Simulation summary

AuGaSeTe (No. 123) by DFT-PBE → lowest optical phonon frequency at Γ (imaginary shown as negative) -60.99 cm-1
ScB3N4 (C2/m), on the lattice of GaB3N4 by r2SCAN+D3(BJ) → mean nearest-neighbour distance 1.556 angstrom, ⟨dNN⟩ (Sc site, 3-fold coordination) 2.069 angstrom